DFT results

[DFT (PBEsol)] Fe2Pd3Pt3 (Fmmm, #69): formation enthalpy = -0.14 eV atom⁻¹
[hybrid DFT (HSE06)] Ca2HgO3 (Immm): formation enthalpy = -2.05 eV atom⁻¹
[DFT (PBEsol)] V2Cu3 (I4/mmm, #139): formation enthalpy = 0.10 eV atom⁻¹
[DFT (r2SCAN)] LaHBrI (P-3m1, #164) (remark: doubtful: it includes the strain energy of another functional's geometry): formation enthalpy = -1.79 eV atom⁻¹